{"formula": "amorphous HfO2 with 6.7 OH per nm², carrying the product of Ru(tmm)(CO)3 → Ru(tmm)(CO)2* + CO", "case": "reaction Ru(tmm)(CO)2* + H2 → Ru(tmm)(CO)2(H2) (which leaves the surface), surface cell area 1.19 nm²", "xc": "r2SCAN+rVV10", "remark": "not checked against measurements; one patch of a glass that a learned potential made; the reference surface relaxed to a lower form", "transition-state energy (relative to the separated reactants) [eV]": 0.57, "reaction energy (from the separated reactants to the adsorbed products) [eV]": -0.02, "reaction energy (from the separated reactants to the separated products) [eV]": 0.67, "desorption energy of the gaseous product [eV]": 0.69}